Computed values

a mean-field microkinetic model on rev-vdW-DF2 (worse than guessing on published processes) gives CoAl-on-CoAl(110) thermal ALD (Al/Co-terminated surface) with Co(tmeda)Cl2, Al(CH3)2Cl and H2 dosed in that order (doses: 10 Pa for 2 s then 100 Pa for 10 s then 100 Pa for 10 s, with 5 s purges, tmeda: tetramethylethylenediamine) (remark: this model missed its lab check; the window may not be saturated; the model has no sink for the precursor's carbon, so any that stays limits growth; no sign that the precursor is stable; the precursor may go on decomposing, so the real window may end far lower; the film may be impure) an atomic layer deposition window, upper temperature (scanned 50–400 °C) of 400 °C.